Formula	Space group	System	Theory	Remark	Result
AgCuPO4	P21/c	neutral Ag-on-P antisite, 28-atom cell	PBEsol	doubtful: the cell isn't fully relaxed	net μ_spin per cell 0.441 μ_B; largest atomic spin magnetic moment 0.215 μ_B
WMoSTe₃	#156	S-site Br, ε_biaxial = +2.4%, strain plane (0001) in the ordered-cell basis, doping level 1/4	HSE06	doubtful	net μ_spin per cell 1 μ_B
PtSSe	#156	Pt-site Bi (next to 6 Se), on 1 of 8 sublattice sites	LDA	doubtful	net μ_spin per cell 0.000 μ_B; largest atomic spin magnetic moment 0.000 μ_B
Mg4TiN4	P-43m	C substituting for N, 25% C	r2SCAN	-	net μ_spin per cell 1 μ_B; largest atomic spin magnetic moment 0.389 μ_B
AlVC₂	#186	Al-site Si, on 1 of 8 sublattice sites	PBEsol	doubtful	net μ_spin per cell 0.254 μ_B; largest atomic spin magnetic moment 0.060 μ_B
SnGeSi₂O₈	#35	O-site H (next to 1 Ge, 1 Si and 1 Sn), with 6.25% hydrogen	rSCAN	doubtful	net μ_spin per cell 0.249 μ_B; largest atomic spin magnetic moment 0.054 μ_B
Sn₃PbSe₄	#221	Pb-site Al, on 1 of 4 sublattice sites	LDA	doubtful: the moment doesn't fit the electron count, so bands are partly filled on this k-mesh	net μ_spin per cell 0.749 μ_B; largest atomic spin magnetic moment 0.209 μ_B
SnGe₂N₄	#160	Ge-site Ga (4-fold site), on 1 of 8 sublattice sites	PBE	-	net μ_spin per cell 0.999 μ_B; largest atomic spin magnetic moment 0.122 μ_B
strontium titanium oxide (SrTiO₃)	#123	O-site N (site 2 of 2), doped with 8.33% nitrogen and biaxially strained by +1% in the (001) plane	PBEsol	-	net μ_spin per cell 1 μ_B; largest atomic spin magnetic moment 0.409 μ_B
W₄Se₅Te₃	#156	Se-site I (site 3 of 5), with 20% iodine	PBEsol	doubtful	net μ_spin per cell 0.095 μ_B; largest atomic spin magnetic moment 0.078 μ_B
BiSb₃Te₆	#8	Sb-site Si (site 3 of 3), on 1 of 9 sublattice sites	r2SCAN+rVV10	doubtful	net μ_spin per cell 0.254 μ_B; largest atomic spin magnetic moment 0.023 μ_B
WMoS3Se	P3m1	neutral S-on-Mo antisite, 24-atom cell	PBEsol	-	net μ_spin per cell 0.000 μ_B; largest atomic spin magnetic moment 0.000 μ_B
Ge₄S₇Se	#160	neutral Ge vacancy (next to 6 S), supercell size: 24 atoms	HSE06	doubtful	net μ_spin per cell 3.995 μ_B; largest atomic spin magnetic moment 0.393 μ_B
CdInAlO₄	#160	Cd-site Ag, on 1 of 4 sublattice sites	WC	-	net μ_spin per cell 1 μ_B; largest atomic spin magnetic moment 0.299 μ_B
lanthanum lutetium oxide (LaLuO₃)	#156	Lu-site Hf (site 2 of 3), with 11.1% hafnium	PBEsol	doubtful: the moment doesn't fit the electron count, so bands are partly filled on this k-mesh	net μ_spin per cell 0.651 μ_B; largest atomic spin magnetic moment 0.061 μ_B
CdZn₄Se₅	#8	Se-site I (site 5 of 5), on 1 of 15 sublattice sites	HSE06	doubtful	net μ_spin per cell 0.496 μ_B; largest atomic spin magnetic moment 0.032 μ_B